First-principles data

Al5PSb4 in I-4
functional: EV93
remark: doubtful
mean electron effective mass: 0.35 electron masses

TiAs₂O₆Cl₂ in P3̄, No. 147
functional: SCAN+rVV10
mean electron effective mass: 2.38 electron masses